[DFT (r2SCAN)] Li2ZnSe2 (P3m1): formation enthalpy = -1.16 eV per atom
[r2SCAN+rVV10] Y3SiTe2 (Immm): formation enthalpy = -1.44 eV per atom
[r2SCAN+rVV10] Sr2GeO4 (P21/c): formation enthalpy = -2.81 eV per atom
[DFT (r2SCAN)] NaZr3Te6 (P-31m): formation enthalpy = -1.11 eV per atom
[vdW-DF3-opt2] BiInS4 (P2/m): formation enthalpy = -0.29 eV per atom
[HSEsol] Ca5Te4S (I-4m2): formation enthalpy = -1.68 eV per atom
[DFT (r2SCAN)] Gd3CdAlS7 (P6_3): formation enthalpy = -1.84 eV per atom
[DFT (r2SCAN)] MnIrCl6 (C2): formation enthalpy = -1.03 eV per atom
[DFT (r2SCAN)] Fe8Ga (R-3): formation enthalpy = -0.06 eV per atom
[DFT (r2SCAN)] Zr2GeTe (R3m): formation enthalpy = -0.97 eV per atom
[r2SCAN+U] Sm2NiPtO6 (P2_1/c): formation enthalpy = -2.47 eV per atom
[DFT (r2SCAN)] Ti5Al3C (P6_3/mcm): formation enthalpy = -0.49 eV per atom
[r2SCAN+rVV10] TbSBr (P2_1/c): formation enthalpy = -2.32 eV per atom
[r2SCAN+rVV10] zinc cyanamide (I-42d): formation enthalpy = -0.17 eV per atom
[r2SCAN+U] InGaF6 (R-3): formation enthalpy = -2.88 eV per atom
[DFT (r2SCAN)] Dy5P4S (I4/m): formation enthalpy = -2.02 eV per atom
[DFT (r2SCAN)] CaPt2Ge2 (P4/nmm): formation enthalpy = -0.84 eV per atom
[DFT (r2SCAN)] Eu2SiO4 (P21/c): formation enthalpy = -3.23 eV per atom
[DFT (r2SCAN)] Y3Mg2Pd3 (P6_3/mcm): formation enthalpy = -0.73 eV per atom
[DFT (r2SCAN)] MgHf3N4 (C2/m): formation enthalpy = -1.79 eV per atom
[DFT (r2SCAN)] Ca2InGe2 (P4/mbm): formation enthalpy = -0.62 eV per atom
[r2SCAN+rVV10] 1T-chromium ditelluride (P-3m1): formation enthalpy = -0.36 eV per atom
[DFT (r2SCAN)] U3Ni3Sn4 (I-43d): formation enthalpy = -0.36 eV per atom
[r2SCANh] Ga3BN4 (Cm): formation enthalpy = -0.58 eV per atom
[rev-vdW-DF2] Cs2AgZn2 (R-3m): formation enthalpy = -0.01 eV per atom
[DFT (r2SCAN)] Mn2AlB4 (Immm): formation enthalpy = -0.26 eV per atom
[DFT (r2SCAN)] AgCuZnGeTe4 (I-4): formation enthalpy = -0.23 eV per atom
[hybrid DFT (HSE06)] GaAl2N3 (Cmc2_1): formation enthalpy = -1.19 eV per atom
[r2SCAN+U] Ba2Cu3O5 (Cmmm): formation enthalpy = -1.66 eV per atom
[DFT (r2SCAN)] Li4Ca2MgSi2N6 (C2/m): formation enthalpy = -1.14 eV per atom
[r2SCAN+U] La3VO6 (Cmc2_1): formation enthalpy = -3.45 eV per atom
[r2SCAN+rVV10] NbTe3 (P2_1/m): formation enthalpy = -0.39 eV per atom